Simulation summary

According to GGA-PBEsol, Ba3O (space group Cmme) has a volume of 51 Å³ per atom.

According to GGA-PBEsol, Au$_3$Sn$_3$Bi$_2$Sb (space group P1) has a volume of 26 Å³ per atom.